DFT results

Q: What does DFT-r2SCAN give for Ga3O6Ti [No. 146]?
A: The density of states within about 0.4 eV of the Fermi energy is 0.267 states/eV per atom, the spin polarization P close to the Fermi level is 96.95 % and the largest local magnetic moment (spin contribution) is 0.871 μB.

Task: estimate the rev-vdW-DF2 result for S_i⁰ in NbPtSSe3 [No. 156] (supercell of 24 atoms).
Answer: density of states within about 0.4 eV of the Fermi energy 0.344 states/eV per atom

Task: estimate the optB88-vdW result for Ga_Cu⁰ in CuGa3La [No. 107] (supercell of 25 atoms).
Answer: density of states within about 0.4 eV of the Fermi energy 0.308 states/eV per atom

Task: estimate the DFT-PBEsol result for the (10-10) surface of WN (tungsten mononitride) [No. 186] (film 5.1 angstroms in thickness) (remark: doubtful).
Answer: density of states within about 0.4 eV of the Fermi energy 0.807 states/eV per atom

Q: What does vdW-DF-cx give for Pd_Co in χ-Co3W (substitution level 1/18)?
A: The density of states within about 0.4 eV of the Fermi energy is 0.846 states/eV per atom, the spin polarization P close to the Fermi level is -5.50 %, the total magnetic moment per cell is 3.533 μB and the largest local magnetic moment (spin contribution) is 0.261 μB.

Q: What does DFT-PBE give for the (11-20) surface of NiAs-type ZrTe [P63/mmc] (3.7 Å film)?
A: The density of states within about 0.4 eV of the Fermi energy is 1.236 states/eV per atom.

Task: estimate the r2SCAN+D3(BJ) result for a neutral O interstitial in TaMo3S8 [Pmm2] (24-atom cell).
Answer: density of states within about 0.4 eV of the Fermi energy 0.205 states/eV per atom

Task: estimate the PW91 result for V_W⁰ (next to 8 Al and 2 Pt) in Al8CuPtW2 [No. 123] (supercell of 24 atoms).
Answer: density of states within about 0.4 eV of the Fermi energy 0.357 states/eV per atom

Task: estimate the LDA (VWN) result for N_C (site 5 of 6) in C6Si3TaTi2 [No. 156] (16.7% N-doped) (remark: doubtful).
Answer: density of states within about 0.4 eV of the Fermi energy 0.195 states/eV per atom

Q: What does DFT-r2SCAN give for Ge_i⁰ in CGe2Si3 [No. 8] (supercell of 36 atoms)?
A: The density of states within about 0.4 eV of the Fermi energy is 0.070 states/eV per atom.

Task: estimate the DFT-r2SCAN result for N_O (next to 1 Cr and 2 Nb) in CrNbO4 (chromium orthoniobate) [No. 119] (25% N-doped) (remark: doubtful).
Answer: density of states within about 0.4 eV of the Fermi energy 0.165 states/eV per atom

Q: What does DFT-r2SCAN give for Pt substituting for Ni in NiCo2S4 [I41/amd] (1 in 4)?
A: The density of states within about 0.4 eV of the Fermi energy is 0.486 states/eV per atom.

Task: estimate the DFT-r2SCAN result for V_Mo⁰ in B4CrMo2Ti [No. 38] (supercell of 24 atoms).
Answer: density of states within about 0.4 eV of the Fermi energy 0.435 states/eV per atom

Q: What does DFT-PBEsol give for Cl_C in CNZr2 [No. 166] (substitution level 1/8)?
A: The density of states within about 0.4 eV of the Fermi energy is 0.276 states/eV per atom.

Q: What does r2SCAN+rVV10 give for Cd_Al (next to 4 Cu and 4 Ir) in Al3CoCuIr [No. 99] (substitution level 1/12)?
A: The density of states within about 0.4 eV of the Fermi energy is 0.236 states/eV per atom, the spin polarization P close to the Fermi level is 3.08 %, the total magnetic moment per cell is 2.067 μB and the largest local magnetic moment (spin contribution) is 0.729 μB.

Q: What does DFT (LDA) give for Fe2Ni [P-3m1]?
A: The density of states within about 0.4 eV of the Fermi energy is 1.282 states/eV per atom, the spin polarization P close to the Fermi level is -53.72 % and the largest local magnetic moment (spin contribution) is 2.542 μB.